According to DFT (PBEsol), trigonal Y3CuZn2 (P-3m1) has an E_form of -0.30 eV atom⁻¹.

At the r2SCAN+D3(BJ)-ATM level, rhombohedral ZnSnPAs (R3m) shows an E_form of -0.22 eV atom⁻¹.

According to optB88-vdW, Mo3Al (Immm) has an E_form of -0.08 eV atom⁻¹.

According to DFT (r2SCAN), rhombohedral HgSiF6 (mercuric hexafluorosilicate) (R-3) has an E_form of -2.74 eV atom⁻¹.

At the DFT (LDA) level, monoclinic TlSbF6 (thallium hexafluoroantimonate) (C2/m) (remark: doubtful: it includes the strain energy of another functional's geometry) shows an E_form of -2.31 eV atom⁻¹.

At the MS-PBEl level, orthorhombic TaV2W3 (Amm2) shows an E_form of -0.08 eV atom⁻¹.

According to TM, cubic KRbNaBiF6 (F-43m) has an E_form of -2.71 eV atom⁻¹.

At the PET-OMAD-S+D3(BJ) (machine-learned potential) level, CaMgAgAlS4 (I-4) shows an E_form of -1.27 eV atom⁻¹.

At the DFT (r2SCAN) level, tetragonal Ti3Pt5 (P4/mmm) shows an E_form of -0.98 eV atom⁻¹.

At the DFT (PBEsol) level, Sb3AlN3P (P3m1) shows an E_form of 0.17 eV atom⁻¹.

According to r2SCAN+rVV10, rhombohedral InSbGeSe4 (R3m) has an E_form of -0.39 eV atom⁻¹.

At the hybrid DFT (HSE06) level, cubic Y2CuAl (Fm-3m) shows an E_form of -0.38 eV atom⁻¹.

According to PET-OMat-S (machine-learned potential), rhombohedral MgScCu3Ag (R3m) has an E_form of -0.18 eV atom⁻¹.

At the hybrid DFT (HSE06) level, monoclinic Nb3Mo5 (C2) shows an E_form of -0.12 eV atom⁻¹.

According to DFT (PBEsol), rhombohedral CaAl2As2 (R-3m) has an E_form of -0.66 eV atom⁻¹.

According to mBEEF, rhombohedral ordered Mg0.75Cd0.25Ge2 (R-3m) (remark: doubtful: it includes the strain energy of another functional's geometry) has an E_form of 0.07 eV atom⁻¹.

At the DFT (r2SCAN) level, tetragonal SrCdAg5 (I-4m2) shows an E_form of -0.17 eV atom⁻¹.

According to DFT (PBEsol), monoclinic CaY3Pt4Cd2 (C2) has an E_form of -0.93 eV atom⁻¹.

According to optB88-vdW, monoclinic ScInTe3 (P2_1/m) has an E_form of -0.89 eV atom⁻¹.

According to SCAN+rVV10, rhombohedral Li4SrP2 (R-3m) (remark: doubtful: the cell isn't fully relaxed) has an E_form of -0.98 eV atom⁻¹.

According to DFT (LDA), hexagonal MoNb2N3 (P6_3/mmc) has an E_form of -1.22 eV atom⁻¹.

According to vdW-DF2, cubic Y6In2O (Fm-3m) has an E_form of -0.89 eV atom⁻¹.

According to hybrid DFT (HSE06), In3AlAs3Sb (Pmm2) has an E_form of -0.36 eV atom⁻¹.

At the hybrid DFT (HSE06) level, TiNb5Fe4Pd2 (I4/mmm) shows an E_form of 0.14 eV atom⁻¹.

According to DFT (PBEsol), tetragonal TiAgZnSn (P4mm) has an E_form of -0.11 eV atom⁻¹.

According to DFT (PBEsol), Pt5Pd (Cmmm) has an E_form of -0.02 eV atom⁻¹.

According to GAM, cubic Rb3SeF (Pm-3m) has an E_form of -1.58 eV atom⁻¹.

According to TPSS, tetragonal ZnSc4Zr (P4/mmm) (remark: doubtful: it includes the strain energy of another functional's geometry) has an E_form of -0.10 eV atom⁻¹.

At the revTPSS level, monoclinic Lu2ScZrP4 (P2/m) (remark: doubtful: it includes the strain energy of another functional's geometry) shows an E_form of -1.65 eV atom⁻¹.

At the mBEEF level, cubic TaFeIrAl (F-43m) shows an E_form of -0.69 eV atom⁻¹.

At the DFT (PBEsol) level, orthorhombic Ag4Zn2InGa (Cmmm) shows an E_form of -0.01 eV atom⁻¹.

At the DFT (PBEsol) level, Mo2AlRh (P4/mmm) shows an E_form of -0.25 eV atom⁻¹.